| compound | space group | case | functional | theoretical ε(lowest unoccupied) − ε(highest occupied) [eV] |
|---|---|---|---|---|
| WMoS3Se | P3m1, trigonal | tantalum substitutional on tungsten (site 1 of 2), 1 in every 6 substituted | PBEsol | 0.000 |
| ordered Sn0.25Ge0.625Si0.125 | P3m1, trigonal | gallium substitutional on germanium (site 4 of 5), doped with 5% gallium | PBEsol | 0.000 |
| ordered HfS1.5Se0.5 | P3m1, trigonal | arsenic substitutional on sulfur (site 3 of 3), 1 in every 12 substituted | r²SCAN | 0.000 |
| calcite-type manganese carbonate | - | neutral carbon vacancy, supercell size: 40 atoms | r²SCAN | 0.000 |